DFT results

Calculations on cubic HfCa$_{6}$O$_{8}$ (space group Fm$\bar{3}$m) with Boltzmann equation in r2SCAN yield a ratio of coherence conductivity κ$_{c}$ to total lattice thermal conductivity κ$_{L}$ at room temperature (BTE with the r2SCAN functional) of 4.75 %, a ratio of κ$_{L}$ in the most conductive direction to that in the least conductive at room temperature (Boltzmann transport, r²SCAN) of 1.00, a minimum over directions of the lattice thermal conductivity κ$_{l}$ at room temperature from r2SCAN Boltzmann transport of 7.53 W m⁻¹ K⁻¹, a r2SCAN BTE mode-averaged phonon linewidth normalized by frequency at room temperature of 1.77 % and a κ$_{l}$,avg at room temperature (r²SCAN) of 7.5 W m⁻¹ K⁻¹.

Calculations on tetragonal DyCo2Ge2 (space group I4/mmm, No. 139) with r²SCAN yield an atomic volume of 16 Å³/atom.